{"compound": "Sr2PdNiAs4", "space_group": "Pm", "system": "platinum at the palladium position (Pt_Pd), on 1 of 4 sublattice sites", "method": "GGA-PBEsol", "density of states within about 0.4 eV of the Fermi level [states/eV per atom]": 0.401}